Calculations on the (11-20) face of ordered In0.5Ga1.5NAs (P3m1) (5.4 Å thick) with DFT (PBEsol) yield an electron affinity (EA) of 4.5 eV.

With SevenNet-l3i5 (machine-learned potential), we obtain for germanium-site copper in monoclinic indium germanate (site fraction 1/6) an energy of substitution of 5.7 eV.

With PET-OMAD-S (machine-learned potential), we obtain for YMoN3 (Cmcm) a heat of formation of -1.0 eV/atom.

With DFT-LDA, we obtain for the (010) face of CdSn5Se6 (C2/m) (18.8 Å thick) a vacuum work function of 4.6 eV.

With N12-SX, we obtain for a (110)-oriented slab of ordered Hg0.5Zn0.5S (thickness: approx. 8 Å, indexing: ordered cell) an electron affinity (EA) of 3.8 eV.

With r2SCAN meta-GGA, we obtain for zinc-site mercury (site 2 of 2) in BaPdZn2 (R3m) (site fraction 1/16) an a-axis lattice constant of 4.473 Å, a unit-cell edge length c of 16.98 Å, an average distance from the impurity site to the 6 nearest atoms of 2.809 Å and a relative change in volume per atom of 0.915 %.

Calculations on Pb substituting for Cu in Cu2InGaS4 (I-42m) (1 in 8) with HSE06 hybrid DFT (remark: doubtful: it includes the strain energy of another functional's geometry) yield an energy of substitution of 2.7 eV.

With MS-B86bl, we obtain for the (11-20) face of Bi2Sb2Te3 (R-3m) (10.9 Å thick) (remark: doubtful: it includes the strain energy of another functional's geometry) an E_surf of 0.4 J m⁻².

Calculations on the (11-20) face of KAgF6 (R-3m) (7.7 Å thick) with r2SCAN meta-GGA yield an ionisation energy of 10.1 eV.

Calculations on a neutral indium vacancy in Ca3InO (Pm-3m) (35-atom supercell, elemental reference states) with MACE-MPA-0 (machine-learned potential) yield a defect formation enthalpy ΔH_f of 1.9 eV.

Calculations on MgCo3Al2 (P4/mmm) with r2SCAN meta-GGA yield a density of electronic states g(E) within roughly 0.2 eV on either side of the Fermi level of 0.309 states/eV per atom.

With optB88-vdW, we obtain for a (10-10)-oriented slab of Nb6CN2 (film thickness ~9 Å, plane indexed on the ordered lattice, W replacing the outermost Nb atoms) a vacuum work function of 4.7 eV.